At the r2SCAN+rVV10 level, copper cadmium gallium telluride (CuCd2GaTe4) (I-4, #82) (temperature: 300) shows a κL along the highest-κ direction at 300 K (r2SCAN, BTE) of 4.78 W/m·K, a r2SCAN-BTE orientationally averaged lattice thermal conductivity at 300 K in the isotopically pure limit of 4.65 W/m·K, a four-phonon scattering rate of heat-carrying phonons normalized to their total rate at 300 K (Boltzmann equation, r2SCAN functional) of 20.1 %, a phonon mean free path at 50% cumulative lattice thermal conductivity at 300 K (BTE, r2SCAN) of 156.8 nm, a r2SCAN-BTE κl ∥ a at 300 K of 4.78 W/m·K and a BTE-calculated b-direction phonon thermal conductivity κph at 300 K in r2SCAN of 4.78 W/m·K.
According to r2SCAN+rVV10, CdGe2O5 (P-1, #2) has a κL along the highest-κ direction at 300 K (r2SCAN, BTE) of 5.29 W/m·K.